Crystal & Space group & Case & Theory & G-modulus [GPa] & Young's modulus E [GPa] \\
\hline
Ti$_{2}$SnGeO$_{6}$ & R3, rhombohedral & - & r²SCAN+rVV10 & 29.2 & 72.7 \\
V4Mo2Ge3C3 & P-6m2 & - & DFT (r2SCAN) & 121 & 306 \\
La$_{2}$Rh$_{2}$In & P4/mbm, tetragonal & - & DFT (r2SCAN) & 26.2 & 71 \\
VNiSi & Pnma & - & DFT (r2SCAN) & 98 & 247 \\
LiTaOF$_{4}$ & P4/n, tetragonal & - & r²SCAN+rVV10 & 21 & 53 \\
Ti$_{2}$W$_{4}$Ni$_{3}$B$_{6}$ & Immm, orthorhombic & - & DFT (r2SCAN) & 211.1 & 515 \\
Gd$_{3}$TlC & Pm-3m, cubic & - & DFT (r2SCAN) & 59.9 & 142 \\
CsNa3O2 & P-3m1 & - & r²SCAN+rVV10 & 12.8 & 33.1 \\
VCo$_{2}$B$_{4}$ & Immm, orthorhombic & - & DFT (r2SCAN) & 212 & 518 \\
MoFeP & Pnma & no spin & DFT (r2SCAN) & 130 & 338 \\
LaGdAu$_{2}$ & Fm-3m, cubic & - & DFT (r2SCAN) & 20 & 55 \\
D019 Sc$_{3}$In & - & - & DFT (r2SCAN) & 43 & 106 \\
caesium niobate & C2/m, monoclinic & - & DFT (r2SCAN) & 19 & 53 \\
MoIrSi & Pnma & - & DFT (r2SCAN) & 136.2 & 351 \\
BaPtC2 & P4/nmm & - & r²SCAN+rVV10 & 26 & 69 \\
ReB2-type manganese diboride & P6$_{3}$/mmc, hexagonal & - & DFT (r2SCAN) & 238.6 & 549 \\
MnPdAs & Pnma, orthorhombic & - & DFT (r2SCAN) & 24 & 68 \\
PdAu2Bi3 & Cmcm & - & DFT (r2SCAN) & 15 & 43 \\
CoNiSi & P-62m, hexagonal & - & DFT (PBE) & 57.9 & 158 \\
NbMnP & Pnma, orthorhombic & - & DFT (r2SCAN) & 119 & 293 \\
Ti$_{7}$Mo$_{2}$Al$_{5}$ & R-3m, rhombohedral & - & DFT (PBE) & 52.9 & 140 \\
matlockite-type bismuth chloride oxide & - & - & r²SCAN+rVV10 & 34 & 87 \\
Rh$_{2}$Te & Pnma, orthorhombic & - & DFT (PBE) & 28.2 & 80 \\
cobalt phosphosulfide & P2$_{1}$/c, monoclinic & - & DFT (r2SCAN) & 132.7 & 312 \\